## monoclinic Cu$_{2}$CdSiS$_{2}$Te$_{2}$ (#5)
DFT-PBEsol results
median energy of optical excitations: 3.733 eV
directional harmonic mean hole mass ⟨1/m$_{h}$*⟩⁻¹: 0.220 m0

## Mn3TeO6 (R-3)
GW (G0W0@r²SCAN) results
median energy of optical excitations: 10.40 eV

## rhombohedral Cd$_{3}$HgS$_{4}$ (#160), under biaxial strain of +3% in the (11$\bar{2}$0) plane
DFT (r2SCAN) results
median energy of optical excitations: 5.205 eV
elastic strain energy: 12.03 meV/atom
avg. in-plane stress (+ = tension): 2.658 GPa

## monoclinic YInCl$_{6}$ (#15)
PBEsol0 results
median energy of optical excitations: 10.89 eV

## MgZnBiSbN4 (Pc)
DSH results
median energy of optical excitations: 5.577 eV

## rhombohedral CaTiF$_{6}$ (#148)
DFT (r2SCAN) results
median energy of optical excitations: 9.776 eV

## tetragonal BaZrO$_{3}$ (#140)
DFT (r2SCAN) results
median energy of optical excitations: 8.876 eV

## rhombohedral B$_{5}$AlN$_{4}$As$_{2}$ (#146), in the B$_{5}$AlN$_{4}$P$_{2}$ lattice
DFT-PBEsol results
median energy of optical excitations: 6.691 eV

## trigonal MgZn$_{7}$S$_{7}$Se (#156)
DFT-PBEsol results
median energy of optical excitations: 6.086 eV

## triclinic Zn$_{5}$HgSe$_{6}$ (#1)
DFT (r2SCAN) results
median energy of optical excitations: 4.548 eV

## Mg2Zn2SSe3 (P-421m)
DFT (LDA) results
median energy of optical excitations: 5.733 eV

## rhombohedral K$_{2}$NaYCl$_{6}$ (#148), under biaxial strain of +3% in the (0001) plane
HSE06+BSE results
median energy of optical excitations: 8.365 eV

## monoclinic SrN$_{6}$ (#11)
DFT-PBEsol results
median energy of optical excitations: 5.692 eV

## orthorhombic Sr$_{2}$Mg$_{2}$SiGe (#26)
DFT (r2SCAN) results
median energy of optical excitations: 2.450 eV

## Aurivillius-phase BaBi$_{2}$Nb$_{2}$O$_{9}$
DFT (r2SCAN) results
median energy of optical excitations: 6.445 eV

## tetragonal Tl$_{2}$ZnF$_{4}$ (#139), (001) biaxial strain, ε$_{∥}$ = +2%, ε$_{⊥}$ = 0
DFT-PBEsol results
median energy of optical excitations: 7.128 eV
elastic strain energy: 3.036 meV/atom
avg. in-plane stress (+ = tension): 1.921 GPa

## monoclinic Na$_{4}$Y$_{2}$ScInS$_{8}$ (#12), under biaxial strain of +3% in the (100) plane
Hartree-Fock results
median energy of optical excitations: 13.61 eV

## trigonal HfPtS$_{3}$Te (#156), +4.5% uniaxial deformation along [0001], cell otherwise fixed
TPSS results
median energy of optical excitations: 2.826 eV

## Ag3CuS2 (I41/a), +1.6% biaxial strain in the (001) plane
DFT (r2SCAN) results
median energy of optical excitations: 4.145 eV
elastic strain energy: 0.930 meV/atom
avg. in-plane stress (+ = tension): 0.572 GPa

## monoclinic AgCd$_{2}$InS$_{4}$ (#8)
N12 results
median energy of optical excitations: 5.340 eV

## rhombohedral Ti$_{2}$PtNiSi$_{2}$ (#160), +2.4% uniaxial deformation along [11$\bar{2}$0], cell otherwise fixed
DFT (r2SCAN) results
median energy of optical excitations: 2.908 eV
elastic strain energy: 7.429 meV/atom
uniaxial stress (+ tensile, − compressive): 6.626 GPa

## monoclinic Zr$_{2}$SOH$_{2}$Br$_{2}$ (#6), shear strain of +3.6% between the [100] and [010] directions
rev-vdW-DF2 results
median energy of optical excitations: 5.374 eV
elastic strain energy: 4.711 meV/atom
shear stress component: 2.450 GPa

## monoclinic Cd$_{2}$MgWO$_{6}$ (#14), in the Ca$_{2}$MgWO$_{6}$ lattice
hybrid DFT (HSE06) results
median energy of optical excitations: 7.447 eV

## rhombohedral Tl$_{3}$TeO$_{3}$F$_{3}$ (#146)
AK13 results
median energy of optical excitations: 8.476 eV